Calculated properties

calcium nickel germanide Ca2Ni3Ge2 (space group R-3m) | DFT-r2SCAN | heat of formation -0.23 eV atom⁻¹
copper gold sulfide CuAu3S2 (space group C2/m) | DFT-r2SCAN | heat of formation -0.05 eV atom⁻¹
YPb2 (space group Cmcm) | DFT-r2SCAN | heat of formation -0.51 eV atom⁻¹; vs experiment: YPb2 (phase not stated): formation enthalpy = -111.7 kJ/mol (direct isoperibol calorimetry)
nickel ruthenium tantalum telluride NiRuTaTe2 (space group P1) | r²SCAN+rVV10 | heat of formation -0.36 eV atom⁻¹
C3Cl4S2 (space group Cmcm) | r²SCAN+D4 | heat of formation -0.05 eV atom⁻¹
intermetallic NpBi (space group Fm-3m) | DFT-PBE | heat of formation 0.04 eV atom⁻¹
lithium rhenium oxide LiReO4 (space group F-43m) | r²SCAN+U | heat of formation -2.08 eV atom⁻¹; vs experiment: LiReO4 (phase not stated): formation enthalpy = -1060.4 kJ/mol (298.15 K)
rubidium lead fluoride RbPbF3 (space group Pnma) | DFT-r2SCAN | heat of formation -2.69 eV atom⁻¹
trigonal kalsilite (AlKO4Si) | DFT-PBE | heat of formation -2.77 eV atom⁻¹; vs experiment: AlKO4Si (kaliophilite): formation enthalpy = -3.04 eV/atom (single crystal, 298 K)
lithium magnesium manganese fluoride Li2MgMnF6 (space group Pc) | DFT-PBE | heat of formation -2.91 eV atom⁻¹
GeHf3O8 (space group P-43m) | DFT-PBE | heat of formation -2.98 eV atom⁻¹
Br2FSc (space group Immm) | r²SCAN+rVV10 | heat of formation -2.73 eV atom⁻¹
magnesium iron oxide Mg2FeO4 (space group I41/amd) | r²SCAN+U | heat of formation -2.21 eV atom⁻¹
indium vanadium fluoride InVF3 (space group C2/m) | r²SCAN+U | heat of formation -2.48 eV atom⁻¹
BBe2LiO4 (space group Pmn21) | DFT-r2SCAN | heat of formation -2.76 eV atom⁻¹
LiCdCoF6 (space group C2/c) | r²SCAN+U | heat of formation -2.51 eV atom⁻¹